First-principles data

Formula, Symmetry, System, Functional, Remark, Result
"Hf0.5Zr0.5O2:Ca (Pca2₁, 6.25% cation-site substitution, 3.12% of O sites vacant for charge balance)", -, "(111) film at +2% biaxial strain, one quasi-random Hf15Zr15Ca2O62 cell, uniform polarization reversal with oxygen crossing the cation planes, through Pbcm", r2SCAN+rVV10, -, volume per cation site at the transition state 34.07 Å3; computed band gap (at the transition state) 3.84 eV
the reaction W(C6H6)2(g) + 3 NH3(g) → W(s) + 9/2 C2H4(g) + 3 HCN(g), -, -, ωB97M(2) with measured sublimation enthalpies, the same calculation in ωB97M-V missed its lab check, heat of reaction at 298 K (ΔH) 4.72 eV
amorphous 10:1:1 indium-gallium-zinc oxide, -, "O atom (bonded to 4 In; 3.79 Å from the defect) at an O vacancy (charge 0; the missing O was bonded to 3 In and 1 Ga; nearest metals Ga at 1.7 Å, In at 1.9 Å, In at 2.4 Å, In at 2.9 Å and In at 3.5 Å)", HSE06 on r2SCAN geometries, such values missed their lab check; a learned potential made the glass, C_Q(¹⁷O) 3.39 MHz
"hydroxylated bixbyite In2O3(111), with 3.4 bridging OH per nm²", -, "etch step *In + *OH + HF(g) + H2O(g) → *In-F + H2O(g) + H2O(g) (HF turning OH into H2O, with H2O as the proton's relay), 1.78 nm² cell", RPBE//r2SCAN+rVV10, not checked against measurements; includes a rearrangement after desorption, E_des (both gaseous products together) 0.70 eV
beta-N4Si3, "P63/m, #176", "nitrogen vacancy complexed with titanium at the silicon position, in its lowest form at each charge", HSE06, not checked against measurements, "relaxation volume in charge state -1 with the Fermi level at the valence band maximum 3.1 Å3; defect relaxation volume in charge state -1 at E_F = E_CBM 0.9 Å3; gradient of formation energy against tensile biaxial strain, (001) plane, charge -1, p-type limit (E_F at VBM) -64 meV/%; minimum ∂E_form/∂ε over orientations, uniaxial tension along [100] with lateral relaxation, charge state -1, Fermi level at E_v -88 meV/%; max ∂E_form/∂ε for [100] uniaxial stress, tension positive, maximum taken over orientations, charge state q = -1, ε_F = VBM 23 meV/%"
ZnO (P63mc) with Mo on 6.25% of the Zn sites (2.6×10²¹ cm⁻³), -, "periodic array of neutral dopants, at the undoped r2SCAN lattice, site symmetry m, no spin-orbit coupling", HSE06 on r2SCAN geometries, "not checked against measurements; another form is close in energy, and other methods may prefer it", "centroid of the majority-spin Mo d resonance in the conduction band, measured from the valence band maximum 5.03 eV; E_d,min − E_V for the majority-spin Mo d level in the conduction band 4.67 eV; top of the majority-spin Mo d level in the conduction band above the valence band edge 5.31 eV; occupation of the majority-spin Mo d level in the conduction band 0.0 %; share on Mo of the majority-spin Mo d level in the conduction band 55 %"
outward diffusion of H at the Mo(100) surface, -, "the most weakly bound atom of an adsorbed layer of 10.1 H atoms/nm² (8 per cell), with the others left on the surface, from its most stable site up to 2.15 Å deep to that on the surface, no tunneling", rev-vdW-DF2 + harmonic transition-state theory, "not checked against measurements; the saddle leads to a state with another adatom moved; almost no barrier, so only a formal rate", log₁₀ rate constant (s⁻¹) at 200 °C 13.0; log₁₀ rate constant (s⁻¹) at 300 °C 13.1; log₁₀ rate constant (s⁻¹) at 400 °C 13.1
AsGa, "F-43m, #216", "Si replacing Ga at a full screw dislocation, Burgers vector 1/2⟨110⟩, line along ⟨110⟩, core structure: glide set, reconstructed with a double period, one defect per 16.0 Å of line", r²SCAN, -, "nearest-neighbour distance of Si in the bulk, charge state +1 2.40 Å; Löwdin partial charge of Si in the bulk for the +1 charge state 0.38 e"
amorphous In-Ga oxide (In:Ga = 1:5), -, "O atom (bonded to 2 Ga; to 1 In and 2 Ga without the defect; 2.03 Å from the defect) at an O vacancy (charge +2; the missing O was bonded to 1 In and 2 Ga; nearest metals Ga at 2.1 Å, Ga at 2.3 Å, In at 2.4 Å, Ga at 3.1 Å and Ga at 3.2 Å)", r²SCAN, such values missed their lab check; a learned potential made the glass; includes a lasting rearrangement of the glass, C_Q(¹⁷O) 4.06 MHz; η_Q 0.81
amorphous indium zinc oxide with an atomic In:Zn ratio of 1:5, -, "O atom (bonded to 1 In and 3 Zn at 1.94 to 2.17 Å), defect-free, quenched sample 5", LAK on r2SCAN geometries, such values missed their lab check; a learned potential made the glass, C_Q(¹⁷O) 1.87 MHz
"Si-N bond breaking by H2O (NH3-assisted, aqueous, Si3N4 cluster model Si(NHSiH3)F2-NHSiH3)", -, "3 further explicit waters, etchant at 1 mol/L, associative path", ωB97M-V/SMD//B3LYP-D4, this method missed its lab check, electronic energy of INT3 (adduct) relative to the separated reactants -63.3 kJ/mol; TS4 electronic energy relative to infinitely separated reactants (Si-N bond scission) -58.9 kJ/mol; E_elec(PC) rel. to isolated reactants -116.0 kJ/mol
substitutional Zn on the Ta site in amorphous TaB2, -, mean over sites, r²SCAN, not checked against measurements; a learned potential made the glass, energy of substitution with Zn and Ta chemical potentials taken from the bulk elements 2.34 eV
"4H-SiC(0001), otherwise H-terminated", -, "reaction H(g) + NH2* → NH* + H2(g) (abstraction by a radical) at a surface Si atom, a neighbouring Si bears H, 0.98 nm² cell", RPBE//r2SCAN+rVV10, not checked against measurements, "E_ads before reaction (negative = bound) 0.08 eV; reaction energy to the adsorbed product state, referenced to the separated reactants, before desorption 0.20 eV; desorption energy of the gaseous product -0.01 eV"
"O monovacancy near the interface of Al2O3-capped, As-terminated In0.5Ga0.5As(001)", -, "5.2 Å into the amorphous Al2O3 from interface 1, the upper As-terminated (001) face of In0.5Ga0.5As against Al2O3, total charge 0, reaction: the O vacancy + H2 → 2 H on its cations", RPBE + transition-state theory with a kT/h prefactor, one path at one site in one model; not checked against measurements, "log10 of the zero-point-energy-corrected forward reaction frequency in Hz (s⁻¹) at 125 °C 7.4; log10 of the zero-point-energy-corrected forward reaction frequency in Hz (s⁻¹) at 400 °C 9.9; log10 of the backward rate constant in s⁻¹, including ZPE correction, at 125 °C -6.0; log10 of the backward rate constant in s⁻¹, including ZPE correction, at 400 °C 2.0"
extra N atom at an interstitial site near the amorphous HfO2/amorphous In3GaZn2O8 interface, -, "0.6 Å into the amorphous In3GaZn2O8 from interface 2, bonded to 2 O at charge +3, bonded to 2 Hf + 1 In + 1 O at charge -1", HSE06, one site in one model; one charge is only metastable; the glass itself may hold the carrier; includes a wider rearrangement of the stack; this method missed its lab check, "ε(0/-1) − E_VBM, a-In3GaZn2O8 2.54 eV; separation between the amorphous In3GaZn2O8 conduction-band edge and the 0/-1 trap level, E_C − E_t -0.28 eV; ε(0/-1) − E_VBM, a-HfO2 2.53 eV; separation between the amorphous HfO2 conduction-band edge and the 0/-1 trap level, E_C − E_t 3.03 eV"
amorphous 2:1:2 indium-gallium-zinc oxide, -, "In atom (bonded to 4 O; to 5 O without the defect; 2.44 Å from the defect) at an O vacancy (charge +2; the missing O was bonded to 2 In, 1 Ga and 1 Zn; nearest metals Ga at 2.1 Å, Zn at 2.4 Å, In at 2.4 Å, In at 2.7 Å and Ga at 3.0 Å)", r²SCAN, "such values missed their lab check, which had only other elements; a learned potential made the glass; includes a lasting rearrangement of the glass", ¹¹⁵In NQCC (C_Q) 230 MHz; η_Q 0.83